DFT results

[DFT-PBEsol] CdZn₃Se₃Te in Pmm2, +2.4% uniaxial strain parallel to [010] (remark: without LO-TO splitting): highest phonon wavenumber at q = 0 (without LO–TO splitting) = 215 cm^-1